Calculated properties

At the GGA-PBEsol level, the band of the bend of SiH bonded to three Si (6 modes per cell) at the reacting site after the step N-H* + HfCl4 → N-HfCl3* + HCl on NH2/H-terminated Si(100)-(2×1) (one of each per dimer, all NH2 on the same side of the dimer row) (1.2 nm² cell) (remark: not checked against measurements; the product may have lower forms; rough, from few k-points) shows an IR intensity per cell summed over both in-plane directions of 1500 km/mol.